formula & space group & system & theory & remark & result \\
\hline
TiGe2C3 & P63mc & - & TASK & - & average electron effective mass 0.54 m_0 \\
iron nickel selenide (FeNi2Se4) & C2/m & - & PBEsol+DMFT & - & largest paramagnetic-state d-shell local moment at long times 2.246 Bohr magnetons; largest instantaneous d-shell moment m_inst 2.619 Bohr magnetons \\
InGaS3 & Cmc21 & - & HSE06+D3(BJ) & without LO-TO splitting & highest Γ-point phonon frequency 407 cm⁻¹ \\
SbB3P2As2 & P3m1 & - & HSE06 & - & lowest optical phonon frequency at Γ (imaginary shown as negative) 47.94 cm⁻¹ \\
L1₂-ordered AgPt3 & - & +1% [110] uniaxial strain & WC+SOC & doubtful & density of states N(E) averaged over approximately EF ± 0.2 eV 0.992 states/eV per atom \\
yttrium scandium indium nitride (YSc2InN4) & Cmmm & +1% (001) biaxial strain, out-of-plane dimension fixed & sX-LDA & - & calculated band-gap energy 1.55 eV \\
Ni8Ga & I4/mmm & - & r²SCAN+rVV10 & - & density of states N(E) averaged over approximately EF ± 0.2 eV 1.000 states/eV per atom; DOS spin polarization near EF -62.65 %; maximum spin magnetic moment on a single atom 0.606 Bohr magnetons \\
Zr3Ti3CoSe2 & P-62m & - & SevenNet-0 (machine-learned potential) & - & E_f -0.72 eV atom⁻¹ \\